SCAN run on LiAgBiAsO6 (R3, rhombohedral) (remark: doubtful: it includes the strain energy of another functional's geometry) finished: mixing energy relative to Ag2BiAsO6 and Li2BiAsO6 in the C2 structure = 17.03 meV/atom